With HSE06 on r2SCAN geometries, we obtain for an O atom (bonded to 2 In and 2 Ga; 3.45 Å from the defect) at an O vacancy holding two H (charge +2; as one H on metal and a hydroxyl; the missing O was bonded to 1 In and 2 Ga; nearest metals Ga at 1.6 Å, In at 2.1 Å, Ga at 2.7 Å, Ga at 3.0 Å and In at 3.2 Å) in amorphous In-Ga mixed oxide with a molar In-to-Ga ratio of 1:1 (remark: such values missed their lab check; a learned potential made the glass) a quadrupole coupling C_Q of ¹⁷O of 2.85 MHz.
Calculations on an O atom (bonded to 2 In and 1 Ga; 1.43 Å from the defect) at interstitial H (charge +1; as a hydroxyl; nearest metals Ga at 2.3 Å, In at 2.7 Å, In at 2.8 Å, Ga at 2.8 Å and In at 3.0 Å) in amorphous InGaZnO4 with r²SCAN (remark: such values missed their lab check; a learned potential made the glass) yield a quadrupole coupling C_Q of ¹⁷O of 3.31 MHz and a field-gradient asymmetry η of 0.25.
Calculations on an O atom (bonded to 1 In, 2 Ga and 1 Zn; 2.98 Å from the defect) at interstitial H (charge -1; as a hydroxyl; nearest metals Zn at 2.3 Å, Zn at 2.4 Å, Ga at 2.5 Å, In at 2.7 Å and In at 3.0 Å) in In-Ga-Zn oxide (amorphous, 1:2:1 metal atomic ratio) with r²SCAN (remark: such values missed their lab check; a learned potential made the glass; metals trap two of the electrons, and in HSE06 such forms are almost never as stable as charge +1) yield a quadrupole coupling C_Q of ¹⁷O of 3.84 MHz and a field-gradient asymmetry η of 0.70.
With HSE06 on r2SCAN geometries, we obtain for an O atom (bonded to 1 Ga and 2 Zn; 1.81 Å from the defect) at an O vacancy holding two H (charge +2; as one H on metal and a hydroxyl; the missing O was bonded to 1 In, 1 Ga and 2 Zn; nearest metals Ga at 1.9 Å, Zn at 2.0 Å, Zn at 2.2 Å, In at 3.1 Å and Ga at 3.5 Å) in In-Ga-Zn oxide (amorphous, 1:3:6 metal atomic ratio) (remark: such values missed their lab check; a learned potential made the glass) a quadrupole coupling C_Q of ¹⁷O of -4.56 MHz.
Calculations on an O atom (bonded to 3 Ga and 1 Zn; to 2 Ga and 1 Zn without the defect; 3.66 Å from the defect) at an O vacancy holding two H (charge +2; as one H on metal and a hydroxyl; the missing O was bonded to 2 Ga and 2 Zn; nearest metals Ga at 1.8 Å, Zn at 2.6 Å, Zn at 2.9 Å, Ga at 3.0 Å and Zn at 3.1 Å) in amorphous Ga-Zn mixed oxide with a molar Ga-to-Zn ratio of 1:1 with HSE06 on r2SCAN geometries (remark: such values missed their lab check; a learned potential made the glass) yield a quadrupole coupling C_Q of ¹⁷O of -4.35 MHz.
With HSE06 on r2SCAN geometries, we obtain for an O atom (bonded to 3 In and 1 Zn at 1.95 to 2.25 Å) in In-Ga-Zn oxide (amorphous, 4:1:1 metal atomic ratio) (defect-free, quenched sample 1) (remark: such values missed their lab check; a learned potential made the glass) a quadrupole coupling C_Q of ¹⁷O of -1.96 MHz.
Calculations on an O atom (bonded to 3 Ga; 2.50 Å from the defect) at an O vacancy holding one H (charge -1; as H on metal; the missing O was bonded to 2 In and 1 Ga; nearest metals Ga at 1.5 Å, In at 2.0 Å, In at 2.4 Å, Ga at 3.0 Å and Ga at 3.4 Å) in amorphous In-Ga mixed oxide with a molar In-to-Ga ratio of 1:2 with r²SCAN (remark: such values missed their lab check; a learned potential made the glass; metals trap two of the electrons, and in HSE06 such forms are almost never as stable as charge +1) yield a quadrupole coupling C_Q of ¹⁷O of 6.23 MHz and a field-gradient asymmetry η of 0.08.
Calculations on an O atom (bonded to 3 In and 1 Ga; 2.15 Å from the defect) at an O vacancy (charge 0; the missing O was bonded to 1 In and 2 Ga; nearest metals In at 1.7 Å, Ga at 1.8 Å, Ga at 2.5 Å, Ga at 3.3 Å and In at 3.4 Å) in amorphous In-Ga mixed oxide with a molar In-to-Ga ratio of 2:1 with HSE06 on r2SCAN geometries (remark: such values missed their lab check; a learned potential made the glass; includes a lasting rearrangement of the glass; the sign means little, as η is near 1) yield a quadrupole coupling C_Q of ¹⁷O of -2.85 MHz.